Computed values

Q: What does dielectric-dependent PBE0 give for a-Dy0.7Hf0.3O1.2N0.3 in contact with GaN (remark: a learned potential made the glass; 4f levels left out)?
A: The calculated band-gap energy of the gate insulator is 4.236 eV.

Q: What does r²SCAN+rVV10 give for TiAl3 (112) grown on AlP (110) (remark: this method failed a lab check: work of separation)?
A: The ideal work of separation (W_sep) is 1.67 J m-2.